Simulation summary

Crystal  Symmetry  System  Functional  Remark  Effective mass of electrons [m_e]
tetragonal LiLaSb2O7  I-4m2  -4.5% biaxial strain in the (001) plane, other dimensions held  LDA  -  0.30
trigonal CsAu3O2  P-3m1  -  PBEsol+U  doubtful: it relaxed to a cell whose proportions differ from the given one's by over 8%  0.89
trigonal Mg3SeTe2  P3m1  -  LDA  -  0.19
B4N3P  Pmm2  -  LDA  -  0.29